Calculated properties

At the ωB97M-V//ωB97X-D3(BJ) level, the gas-phase dissociation Si(tBu)F3⁻ → Si(tBu)F2 + F⁻ (remark: not checked against measurements; the ion is at best metastable; a dipole-bound anion wouldn't show in this basis) shows a dissociation energy at 0 K of 2.82 eV.
According to ωB97M-V//ωB97X-D3(BJ), gas-phase cleavage of the parent ion GeBr2I2⁺ into the fragment ion GeBr2I⁺ and atomic I (remark: not checked against measurements) has a dissociation energy at 0 K of 0.81 eV.
At the ωB97M-V//ωB97X-D3(BJ) level, the gas-phase dissociation WF5(NCO)⁻ → WF4(NCO)⁻ + F (remark: not checked against measurements) shows a dissociation energy at 0 K of 5.46 eV.
According to ωB97M-V//ωB97X-D3(BJ), the I⁻ + YI(OH) dissociation channel of isolated YI2(OH)⁻ (remark: not checked against measurements) has a dissociation energy at 0 K of 2.19 eV.
According to ωB97M-V//ωB97X-D3(BJ), cleavage of free BCl2I⁺ into BCl2 and I with the charge retained on the I fragment (remark: not checked against measurements) has a dissociation energy at 0 K of 4.04 eV.
At the ωB97M-V//ωB97X-D3(BJ) level, the gas-phase dissociation Ta(NtBu)(NH2)3⁺ → Ta(NH2)3⁺ + NtBu (remark: not checked against measurements) shows a dissociation energy at 0 K of 4.01 eV.
At the ωB97M-V//ωB97X-D3(BJ) level, the gas-phase dissociation InH(OMe)⁺ → In(OMe) + H⁺ (remark: not checked against measurements) shows a dissociation energy at 0 K of 7.37 eV.
At the ωB97M-V//ωB97X-D3(BJ) level, the gas-phase dissociation MeCH=NH⁺ → CH2CHNH + H⁺ (parent molecule: ethanimine) (remark: not checked against measurements) shows a dissociation energy at 0 K of 7.96 eV.
According to ωB97M-V//ωB97X-D3(BJ), the gas-phase dissociation InMe(OEt)⁺ → InMe + OEt⁺ (rearranged) (remark: not checked against measurements) has a dissociation energy at 0 K of 1.66 eV.
At the ωB97M-V//ωB97X-D3(BJ) level, the gas-phase dissociation HOCH2CH2OH⁺ → CH2OH⁺ + CH2OH (parent molecule: ethylene glycol) (remark: not checked against measurements) shows a dissociation energy at 0 K of 1.53 eV.
At the ωB97M-V//ωB97X-D3(BJ) level, the gas-phase fragmentation of precursor ion CoCl(NH2)⁺ to product ion CoCl⁺ and neutral NH2 (remark: not checked against measurements; a ground state's spin is unsure) shows a dissociation energy at 0 K of 2.76 eV.
According to ωB97M-V//ωB97X-D3(BJ), the gas-phase dissociation Mo(O)Me⁻ → MoO⁻ + CH3 (remark: not checked against measurements; a ground state's spin is unsure) has a dissociation energy at 0 K of 2.78 eV.
According to ωB97M-V//ωB97X-D3(BJ), the gas-phase dissociation GaH3(py)⁺ → GaH2(py) + H⁺ (py: pyridine) (remark: not checked against measurements) has a dissociation energy at 0 K of 8.46 eV.
According to ωB97M-V//ωB97X-D3(BJ), the gas-phase dissociation MoO(NMe2)2⁺ → MoO(NMe2) + NMe2⁺ (remark: not checked against measurements; a ground state's spin is unsure; the ion is taken intact, though it has a lower isomer) has a dissociation energy at 0 K of 5.76 eV.
According to ωB97M-V//ωB97X-D3(BJ), the O⁻ + CoBr dissociation channel of isolated CoOBr⁻ (remark: not checked against measurements; unsure, as CCSD(T) disagrees) has a dissociation energy at 0 K of 5.30 eV.
At the ωB97M-V//ωB97X-D3(BJ) level, gas-phase cleavage of the parent ion CrOBr3⁺ into the fragment ion CrOBr2⁺ and atomic Br (remark: not checked against measurements; unsure, as CCSD(T) disagrees; the double hybrid and the other functionals disagree; a ground state's spin is unsure; spin-contaminated) shows a dissociation energy at 0 K of 1.81 eV.